Formula & System & Theory & Remark & log10 of the site-normalized net reaction rate in s⁻¹ at 150 °C, with competing channels neglected & log10 of the site-normalized net reaction rate in s⁻¹ at 250 °C, with competing channels neglected & log10 of the site-normalized net reaction rate in s⁻¹ at 350 °C, with competing channels neglected \\
\hline
a-SiO$_{2}$ with a surface OH coverage of 4.1 per nm² & reaction [C5H13O2Si]* + Mo(cht)(CO)3 → [C5H13O2Si]Mo(cht)(CO)2* + CO (Mo(cht)(CO)3 = tricarbonyl(cycloheptatriene)molybdenum) at a full inhibitor layer of trimethoxy(propyl)silane (bound by Si(nPr)(OMe)3 + H* → SiC5H13O2* + CH4O; 2.8 per nm²), 1.45 nm² periodic slab, gas held at 10 Pa & transition-state theory on optB88-vdW//r2SCAN+rVV10 & not checked against measurements; an unconfirmed saddle; one patch of a glass that a learned potential made; the slab has a lower form; with estimated vibrations & -14.5 & -12.0 & -10.3 \\